DFT results

- K8(BO2)(BO3)2 (space group C2/m): r²SCAN formation energy per atom -2.0 eV per atom
- MgHfGa (space group P63/mmc): r²SCAN magnitude of the Hf quadrupole coupling constant 2638 MHz, highest NQR transition frequency for Hf 565 MHz, main component Vzz of the EFG tensor at Ga 1.87 ×10²¹ V/m², Ga quadrupolar asymmetry parameter ηQ 0.00, magnitude of the Ga quadrupole coupling constant 7.75 MHz, highest NQR transition frequency for Ga 3.88 MHz
- YRhGe3 (space group I4mm): r²SCAN (remark: metallic, and in good metals electrons carry most of the heat) Pugh's ratio B/G 2.73, vl 4.76 km/s, shear sound velocity 2.36 km/s, average sound speed v_avg 2.65 km/s, θ_Debye 296 K, minimum lattice contribution to the thermal conductivity 0.74 W m⁻¹ K⁻¹
- AgPuBr6 (space group C2/m): r2SCAN+rVV10 Bader volume averaged over Ag sites 18.2 Å^3, Bader volume averaged over Pu sites 18.9 Å^3, Bader volume averaged over Br sites 35.2 Å^3